First-principles data

Formula	Symmetry	Case	Theory	Remark	Result	experiment
Pb7Se6Te	R3m	-	PBEsol	doubtful	orientationally averaged electronic relative permittivity εr,∞ 8.430; n_avg (long-wavelength limit, mean over directions) 2.904	-
ZnGaAsO	Pca21	-	r2SCAN	doubtful	orientationally averaged electronic relative permittivity εr,∞ 8.659; n_avg (long-wavelength limit, mean over directions) 2.943	-
Na2HgCl4	Cmmm	-	PBEsol	-	orientationally averaged electronic relative permittivity εr,∞ 3.060; n_avg (long-wavelength limit, mean over directions) 1.749	-
CsNaPdH2	I4mm	biaxial ε∥ = -0.75%, (001) plane	PBEsol	doubtful	orientationally averaged electronic relative permittivity εr,∞ 8.503; n_avg (long-wavelength limit, mean over directions) 2.916	-
Mg3Zn4O7	R3m	biaxial ε∥ = +3%, (0001) plane	r2SCAN+D3(BJ)-ATM	-	orientationally averaged electronic relative permittivity εr,∞ 3.690; n_avg (long-wavelength limit, mean over directions) 1.921	-
Li2ZnGeSe4	Pc	-	r2SCAN	-	orientationally averaged electronic relative permittivity εr,∞ 5.359; n_avg (long-wavelength limit, mean over directions) 2.315	-
Sr2PdPtH8	C2/m	-	r2SCAN	-	orientationally averaged electronic relative permittivity εr,∞ 4.876; n_avg (long-wavelength limit, mean over directions) 2.208	-
MgY2HfO6	R3	-	PBEsol	-	orientationally averaged electronic relative permittivity εr,∞ 4.196; n_avg (long-wavelength limit, mean over directions) 2.048; birefringence (ne − no) -0.055	-
AlBNAs	Amm2	-	AK13	-	orientationally averaged electronic relative permittivity εr,∞ 5.280; n_avg (long-wavelength limit, mean over directions) 2.298	-
Y2AlN3	Immm	-	PBEsol	doubtful	orientationally averaged electronic relative permittivity εr,∞ 9.316; n_avg (long-wavelength limit, mean over directions) 3.052	-
Ga5N3O3	Pmm2	-	PBEsol	-	orientationally averaged electronic relative permittivity εr,∞ 4.691; n_avg (long-wavelength limit, mean over directions) 2.166	-
Ca2AlNbO6	Fm-3m	-	r2SCAN+D3(BJ)-ATM	-	orientationally averaged electronic relative permittivity εr,∞ 4.248; n_avg (long-wavelength limit, mean over directions) 2.061; birefringence (ne − no) 0.000	-
Zn2SnSe4	I-4	under an applied pressure of 3 GPa	r2SCAN+D3(BJ)-ATM	-	orientationally averaged electronic relative permittivity εr,∞ 7.416; n_avg (long-wavelength limit, mean over directions) 2.723	-
NaY2AgSe4	P2/m	under an applied pressure of 3 GPa	PBEsol	-	orientationally averaged electronic relative permittivity εr,∞ 8.145; n_avg (long-wavelength limit, mean over directions) 2.854	-
MgZn5O6	P-3m1	-	PBEsol	doubtful	orientationally averaged electronic relative permittivity εr,∞ 4.978; n_avg (long-wavelength limit, mean over directions) 2.231	-
SiO2	C2	-	PBEsol	-	orientationally averaged electronic relative permittivity εr,∞ 2.220; n_avg (long-wavelength limit, mean over directions) 1.490	SiO2 (amorphous): electronic permittivity 2.25; SiO2 (tridymite): refractive index 1.47 (average)
ScCuSe2	P-421m	-	GAM	doubtful	orientationally averaged electronic relative permittivity εr,∞ 11.66; n_avg (long-wavelength limit, mean over directions) 3.415	-
BiAlF6	R-3	-	GAM	-	orientationally averaged electronic relative permittivity εr,∞ 2.439; n_avg (long-wavelength limit, mean over directions) 1.562; birefringence (ne − no) 0.007	-
K5NaO2Po	P4/mmm	-	PBEsol	doubtful	orientationally averaged electronic relative permittivity εr,∞ 4.011; n_avg (long-wavelength limit, mean over directions) 2.003	-
CuAlSTe	I212121	-	PBEsol	doubtful	orientationally averaged electronic relative permittivity εr,∞ 8.884; directionally averaged lattice thermal conductivity κL at 300 K 5.261 W/m·K; mean phonon thermal conductivity κph at 300 K, excluding phonon-isotope scattering 5.341 W/m·K; n_avg (long-wavelength limit, mean over directions) 2.981	-
Sr2AuBiO6	C2/m	+1.6% biaxial strain in (010), no Poisson relaxation	r2SCAN+D3(BJ)-ATM	-	orientationally averaged electronic relative permittivity εr,∞ 4.983; n_avg (long-wavelength limit, mean over directions) 2.232	-
AuInTe2	P1	-	r2SCAN	doubtful	orientationally averaged electronic relative permittivity εr,∞ 9.886; n_avg (long-wavelength limit, mean over directions) 3.144	AuInTe2 (amorphous): refractive index 3.8 (film, at 650 nm)
SrAl2SnO6	R3	-	PBEsol	-	orientationally averaged electronic relative permittivity εr,∞ 4.135; n_avg (long-wavelength limit, mean over directions) 2.033; birefringence (ne − no) -0.081	-
ordered CaAs0.25P2.75	P1	+2% biaxial strain in (100), no Poisson relaxation	PBEsol	doubtful	orientationally averaged electronic relative permittivity εr,∞ 11.74; n_avg (long-wavelength limit, mean over directions) 3.427	-